bare W(110) slab, reaction [C5H7O2]* + HfCp2Me2 → Me* + [C5H7O2]Hf(C5H5)2Me* (HfCp2Me2 = bis(cyclopentadienyl)dimethylhafnium) at a full inhibitor layer of acetylacetone (enol) (bound by Hacac → C5H7O2* + ½ H2; 2.7 per nm²), 1.48 nm² cell, gas at 10 Pa by transition-state theory on r2SCAN+rVV10 (remark: not checked against measurements; an unconfirmed saddle; with estimated vibrations) -> activation energy for reaction out of the adsorbed state from the Arrhenius equation at 250 °C 2.18 eV, log10 of the attempt frequency for reaction from the adsorbed state in s⁻¹ at 250 °C 10.0, log10 of the rate constant from the adsorbed state in s⁻¹ at 250 °C -11.0, base-10 logarithm of the reverse rate coefficient in s⁻¹ at 250 °C -3.3, log10 of the reaction probability at 250 °C -23.3
non-crystalline In–Ga–Zn oxide with [In]:[Ga]:[Zn] = 1:3:6, Ga atom (bonded to 5 O; 3.89 Å from the defect) at interstitial H (charge -1; as H on metal; nearest metals Ga at 1.6 Å, Zn at 1.9 Å, Ga at 2.5 Å, Zn at 3.2 Å and Zn at 3.5 Å) by HSE06 on r2SCAN geometries (remark: such values missed their lab check; a learned potential made the glass; usually not the lowest form at this charge) -> gallium-71 quadrupolar coupling C_Q -18.7 MHz
Si/Ti-terminated C54-TiSi₂(131) with one Ti atom at 0.6 Å depth replaced by Ru, axes a < b < c by BEEF-vdW on rescaled rev-vdW-DF2 geometries (remark: the same calculation in rev-vdW-DF2 missed its lab check on pure metals) -> E_f(Ru_Ti) with respect to solid Ru and Ti -0.32 eV, segregation energy ΔE_seg referenced to a like site 4.6 Å beneath the surface (negative values favour this site) -0.55 eV
Co(CO)₃(NO) adsorbed on the clean Si-Co-Si-terminated CoSi₂(111) surface, coverage 0.91 per nm², reacted: split into CoC2NO3 (on Co and Si) and CO (on Co), 1 Co-C bond opened by r2SCAN+rVV10 (remark: not checked against measurements; other products may be lower) -> reactive chemisorption energy, gas-phase reference (negative = exothermic) -2.40 eV
3-layer stack of H-MoTe2 in AbA CaC AcA stacking, sites lettered from the bottom, anions in capitals by optB86b-vdW (remark: not checked against measurements) -> lattice constant (fixed at the monolayer value) 3.518 Å, binding energy per pair of adjacent layers 25.45 meV Å⁻², potential step ΔV (upper minus lower vacuum) 56.3 mV, vertical electric polarisation P_2D (upwards taken as positive) 0.498 pC/m
LiCu2Ge (Fm-3m), r2SCAN structure by PBEsol + Boltzmann transport with a constant mean free path (remark: the same calculation in r2SCAN missed its lab check) -> low-field ordinary Hall constant at 295 K (positive if hole-like) 1.56 ×10⁻¹⁰ m³/C
β-Ga2O3 (C2/m), vacancy on O's site, threefold (two tetrahedral Ga neighbors) O site, neutral by r²SCAN (remark: a lower structure may have been missed; this charge state may not be the stable one) -> vacancy–Ga distance (2 nearest Ga atoms) 1.60 Å, distance from the vacancy to the 3rd nearest Ga atom 2.09 Å
aqueous conversion of [Ti(C2H5NO2)(OH)3(H2O)2]⁺ (distorted octahedral, singlet, ligand bound by 1 carboxyl O, protonated at amine N) to [Ti(C2H4NO2)(OH)2(H2O)2]⁺ (octahedral, singlet, ligand bound by 1 amine N and 1 carboxyl O), balanced by liquid water; ligand, in any protonation state: glycinate by LC-ωPBE-D3(BJ)/SMD//B3LYP-D4 with no outer waters (remark: not checked against measurements) -> change in standard Gibbs free energy at 25 °C 0.3 kJ/mol